Calculated properties

Within HSE06 hybrid DFT, an O vacancy near the interface in HfO2/SiO2/Si(110) (within the amorphous SiO2 layer adjoining the upper (110) silicon surface, at a distance of 0.2 Å from interface 1, 2 Si in the site's first shell) (remark: one site in one model; one charge is only metastable; not converged with the cell's size; this method missed its lab check; includes rebonding) is found to have a configuration-coordinate difference ΔQ between the 0 and -2 charge states of 20.0 amu^½ Å.

Within DD-r²SCAN, a magnesium–nitrogen defect pair (Mg_Al–N_O) in theta-aluminum(III) oxide (lowest-energy configuration for each charge state) (remark: the supercell may bias an open shell's anisotropy; not checked against measurements) is found to have a linear strain dependence of the formation energy under in-plane biaxial tension on (001), defect charge +1, Fermi level pinned at the valence band edge of -138 meV/% and a formation energy change per unit tensile strain under [100] uniaxial stress, q = +1, E_F at the valence band maximum of 31 meV/%.

Within transition-state theory with Eckart tunneling on PW6B95-D3(BJ)//ωB97X-D3(BJ), the gas-phase protolysis Ga(CH3)2F + HF → Ga(CH3)F2 + CH4 (remark: the same calculation in ωB97M-V missed its lab check on rates) is found to have a log10(k_∞/cm³ molecule⁻¹ s⁻¹) at 100 °C of -17.5, a log10(k_∞/cm³ molecule⁻¹ s⁻¹) at 200 °C of -16.5, a log10(k_∞/cm³ molecule⁻¹ s⁻¹) at 300 °C of -15.9 and a log10(k_∞/cm³ molecule⁻¹ s⁻¹) at 400 °C of -15.4.

an extra Mo atom in amorphous GeS2 (charge 0, mean over cells' lowest sites) was studied in DD-PBE0 on r²SCAN geometries (remark: not checked against measurements; a learned potential made the glass; the guest binds to a flaw of the glass in some cells), where its solution energy (atomic Mo reference) equals -5.64 eV.

Within r²SCAN+rVV10, the etch step (*Si)(*SiH)2Si(OCH3) + H2O(g) → (*Si)(*SiH)Si(OCH3)(OH) + *SiH2 (H2O breaking the Si-Si chain bond) on H-terminated Si(110) (one H per surface Si atom) (computational cell spanning 1.25 nm² in the surface plane) is found to have a Si-O distance at the transition state (a bond that the reaction forms) of 1.89 Å, a Si-H distance at the transition state (a bond that the reaction forms) of 1.70 Å, a scissile O–H bond length in the transition structure of 1.37 angstrom, a TS bond distance of the Si–Si bond cleaved in the reaction of 2.73 angstrom and a TS imaginary frequency (lower bound) of 1036 cm^-1.

the reaction Ti(N(CH3)2)3(Cp)* → Ti(N(CH3)2)2(Cp)* + N(CH3)2* on Si-terminated C54-TiSi2(111) precovered with 8.8 Cl per nm² (1.82 nm² of surface per periodic cell) was studied in harmonic transition-state theory on RPBE//rev-vdW-DF2 (remark: the surface itself rearranges; the layer rearranges into a lower form than its reference; an adsorbed state may be short-lived; counts from the reactant's rearranged layer; the top may be too high, as its layer is in a higher form than the reactant's; may include a further rebuilding of the surface; may be too fast, as any rise to the separated fragments isn't counted; the reactant is unbound in this method, so this means little), where its log10 k_f(200 °C) in s⁻¹ equals -16.9, its log10 k_f(300 °C) in s⁻¹ equals -12.1 and its log10 k_f(400 °C) in s⁻¹ equals -8.8.

An O atom (bonded to 2 In and 1 Ga at 1.87 to 2.11 Å) in amorphous In-Ga oxide (In:Ga = 3:1) (defect-free, quenched sample 6) was studied in r2SCAN meta-GGA (remark: such values missed their lab check; a learned potential made the glass), where its nuclear quadrupole coupling constant C_Q of ¹⁷O equals 3.47 MHz and its η_Q equals 0.66.

Within BEEF-vdW on rescaled rev-vdW-DF2 geometries, interstitial carbon just below the Al/Ru-terminated (110) surface of RuAl (most stable subsurface site within 2.15 Å of the surface, 1.3 C per nm²) (remark: the same calculation in rev-vdW-DF2 missed its lab check on pure metals) is found to have a ΔE_abs of C vs. gas-phase CH4 − 2 H2 (negative = exothermic) of 2.13 eV and an energy referenced to carbon adsorbed on the surface of 0.76 eV.

Mn diffusion along the coincidence interface of Cu(111) with N-terminated wurtzite AlN(000-1) (periodic interface cell with 13:9 surface cells, 13.9° between the lattices, AlN strain -2.2% × -2.2%) was studied in RPBE (remark: the same calculation in r2SCAN missed its lab check; an idealized interface; may depend on the cell's width; the cell's two interfaces act on each other across the thin layer), where its segregation energy relative to the most stable site in bulk Cu (negative = favourable) equals -0.77 eV.

one He atom on a free-standing trigonal prismatic (1H) MoSe2 monolayer with one top-plane Se atom removed was studied in r²SCAN+rVV10, where its zero-point energy correction at the permeation transition state relative to the free gas equals 0.092 eV.

Within TASK, an O vacancy near the interface of amorphous La2O3 on amorphous SiO2 (0.5 Å into the amorphous La2O3 from interface 1, at a site bonded to 2 La + 1 Si) (remark: one site in one model; the glass itself may hold the carrier; a nearby site is lower; a lower state of another sort isn't counted; not converged with the cell's size; a lower structure may be missing; the same calculation in HSE06 missed its lab check) is found to have a thermodynamic charge-state transition energy (+2/+1) measured from the valence band top of amorphous La2O3 of 0.54 eV.

Within r²SCAN molecular dynamics, a recoiling Ga atom in GaN [P63mc] (wurtzite structure, bonded to 4 N, 192-atom cell at 0 K, kicked along [-0.52 1 -0.48 0.13], 41° from pointing at a bonded neighbour, on a line that passes 0.5 Å from the Ga atom 3.2 Å ahead, one trajectory after a recoil of 46.9 eV) is found to have a residual Ga vacancy count of 1, a residual N vacancy count of 1, a number of displaced atoms remaining (interstitial, off-site or antisite) of 3, a number of replacement atoms (excluding antisites) of 2 and a final distance of the primary recoil atom from its original lattice site of 2.9 angstrom.